[r²SCAN+U+rVV10 shifted to the HSE06 gap] Rb2MnHCl6 (space group I4/mmm): n_o(589 nm) = 2.02, refractive index at 589 nm for light polarized along c = 1.84
[r2SCAN] LaPO₄ (space group Cmcm, no. 63): electric field gradient V_zz at La = 7.89 ×10²¹ V/m², asymmetry parameter of the electric field gradient at La = 0.38, La quadrupolar coupling constant C_Q (absolute value) = 39.3 MHz, maximum lanthanum nuclear quadrupole resonance (NQR) frequency = 8.30 MHz, electric field gradient V_zz at P = 0.78 ×10²¹ V/m², asymmetry parameter of the electric field gradient at P = 0.14